Calculated properties

ZrCoIn5 (space group P4/mmm) was studied in r²SCAN, where its colour CIELAB (L*) equals 79, its colour CIELAB (a*) equals -3, its colour CIELAB (b*) equals -2 and its colour CIELAB (C*) equals 4.

Within r²SCAN, La5IrSi2 (space group Pnma) is found to have a nearest neighbours (La–Ir) of 2.77 Å and a nearest neighbours (La–Si) of 3.16 Å.

CaPd7 (space group Fm-3m) was studied in r²SCAN, where its volume equals 16 Å³/atom.

PdCu9Au2 (space group P4/mmm) was studied in r²SCAN, where its interband ε2 (0.5 eV) equals 138, its interband ε2 (0.75 eV) equals 81, its interband ε2 (1 eV) equals 29, its interband ε2 (1.25 eV) equals 14, its interband ε2 (1.5 eV) equals 11 and its interband ε2 (2 eV) equals 11.

MgPt5Te (space group P4/mmm) was studied in r²SCAN, where its unscreened plasma energy of free electrons equals 2.40 eV, its least unscreened plasma energy over polarisations equals 2.22 eV, its lowest plasmon equals 20.66 eV, its plasmonic quality −ε1/ε2 at 633 nm equals 0.42, its sunlight absorbed by an opaque piece equals 32 % and its daylight through a 10 nm film equals 15 %.

Within r²SCAN, La2H4Po (space group R-3m) is found to have an energy of formation of -0.9 eV/atom.

Within r2SCAN+U, Sr7CaMnTi7O24 (space group R3m) is found to have a gap slope with pressure of 35.5 meV/GPa, a computed gap slope with log volume of -6.39 eV, a log moment slope with log volume of 0.44 and a hydrostatic bulk modulus of 180 GPa.

K3NdPm2Te6 (space group C2/m) was studied in r2SCAN+rVV10, where its distance to the next valence band equals 0.00 eV.

Within r²SCAN, La3NiPt (space group C2/m) is found to have a nearest neighbours (Ni–Ni) of 2.63 Å, a nearest neighbours (La–Ni) of 2.74 Å and a nearest neighbours (La–Pt) of 2.91 Å.

Within r2SCAN+rVV10, RbAg2AsS4 (space group I222) is found to have a mean Bader charge (Rb) of 0.81 e, a mean Bader charge (Ag) of 0.42 e, a mean Bader charge (As) of 1.19 e and a mean Bader charge (S) of -0.71 e.

NaNp5S8 (space group I-4) was studied in r²SCAN, where its mean electron mass equals 4.60 m_e.

Within r²SCAN, Cu(BF4)F (space group P4/n) is found to have a distance to the next valence band of its spin of 0.00 eV.

Within r²SCAN, Nb3Mo2Ru (space group P4/mmm) is found to have an interband ε2 (0.5 eV) of 46, an interband ε2 (0.75 eV) of 49, an interband ε2 (1 eV) of 47, an interband ε2 (1.25 eV) of 43, an interband ε2 (1.5 eV) of 55 and an interband ε2 (2 eV) of 35.

Tb3Ir2Ge3 (space group Cmcm) was studied in r²SCAN, where its states at Fermi level with spin-orbit coupling equals 0.38 per eV per atom.

Within r²SCAN, ZrTaSb (space group I4/mmm) is found to have an energy of formation of -0.5 eV/atom.

SrAg2GeSe2S2 (space group C2) was studied in r²SCAN, where its electrons per atom (filled shells, Ag 4d) equals 9.8, its band centre from the valence band top (filled shells, Ag 4d) equals -4.39 eV, its electrons per atom (filled shells, Ge 4s) equals 1.2, its band centre from the valence band top (filled shells, Ge 4s) equals -11.15 eV, its electrons per atom (filled shells, Ge 4p) equals 2.2 and its electrons per atom (filled shells, Se 4p) equals 4.8.

LaYZr2 (space group P4mm) was studied in r²SCAN, where its elastic constant (C11) equals 75.9 GPa, its elastic constant (C12) equals 50.8 GPa, its elastic constant (C13) equals 25.5 GPa, its elastic constant (C33) equals 40.3 GPa, its elastic constant (C44) equals 19.9 GPa and its elastic constant (C66) equals 24.6 GPa.

LiVCl3 (space group C2/m) was studied in r2SCAN+U, where its Curie Weiss temperature equals -37 K.

Within r2SCAN+U, K4MnNp3O12 (space group Im-3m) is found to have a mean Bader charge (K) of 0.86 e, a mean Bader charge (Mn) of 1.61 e, a mean Bader charge (Np) of 2.82 e and a mean Bader charge (O) of -1.12 e.

Within r²SCAN, ThNiAl (space group P-62m) is found to have an elastic constant (C11) of 159 GPa, an elastic constant (C12) of 55.7 GPa, an elastic constant (C13) of 97.5 GPa, an elastic constant (C33) of 182 GPa and an elastic constant (C44) of 62.0 GPa.

lead(II) zirconate (space group Pbam) was studied in r2SCAN shifted to the HSE06 gap, where its refractive index at 589 nm (along a) equals 2.39, its refractive index at 589 nm (along b) equals 2.42 and its refractive index at 589 nm (along c) equals 2.41. Experimentally, PbZrO3 (Pbam) has a refractive index of 2.18 (at 589 nm, middle principal value) and a refractive index of 2.16 (at 589 nm, least principal value).

Rh2(SeO3)3 (space group P63/m) was studied in r²SCAN, where its computed band gap equals 1.9 eV.

Within r²SCAN, Ni2GaAl (space group Fm-3m) is found to have a unscreened plasma energy of free electrons of 7.34 eV, a lowest plasmon of 18.23 eV, a sunlight absorbed by an opaque piece of 38 %, a daylight through a 10 nm film of 46 % and a mean interband ε2 from 800 to 2500 nm of 2.3.

Within r²SCAN, HfRhCu4 (space group F-43m) is found to have a bulk modulus of 186 GPa.